Calculated properties

Crystal; System; Functional; Remark; Activation energy Q_p for permeation from gaseous N2 on a per-atom basis [eV]
single N atom inserted into amorphous Ta50Si20N30; zero-point energy omitted, average of the model structures; RPBE on rescaled r²SCAN geometries; "not checked against measurements; exchange with the host's own atoms wasn't searched, and may be easier; for H in metallic glasses such barriers are mostly above the measured ones; a learned potential made the glass"; 1.17